DFT results

Within PBEsol, a (010) film of HfCo6Zn5 (about 12 Å thick ({110} on the underlying cubic axes), with Li for the outermost Zn) is found to have a work function of 3.14 eV.

Within HSE06, the (001) surface of ytterbium nickel arsenide YbNi4As2 (No. 136) (9.2 Å thin film) is found to have a work function of 4.25 eV.

Within HSE06, the (001) surface of Ni6AuZn5 (P2/m) (6.2 Å film) (remark: doubtful: the cell's symmetry or starting geometry may have kept it from a lower structure) is found to have a work function of 4.71 eV.

Within rev-vdW-DF2, the (101) intermetallic Zr5AgIn4 surface (No. 123) (9.2 Å thin film) is found to have a work function of 3.97 eV.

The (110) surface of Heusler TiCo2Al (Fm-3m) (4.1 Å film) was studied in PBEsol+SOC, where its work function equals 4.42 eV.

the (10-11) intermetallic La6Al7 surface (No. 166) (9.9 Å thin film) was studied in r2SCAN, where its work function equals 2.81 eV.

the (100) intermetallic SrLa2Sn2 surface (No. 127) (4.5 Å thin film) was studied in HSE06, where its work function equals 2.55 eV.

Within rMS-RPBEl, a slab model of the (0001) surface of Al (thickness ≈ 14 Å, Ti substituted for the outermost Al) (remark: doubtful) is found to have a work function of 4.29 eV.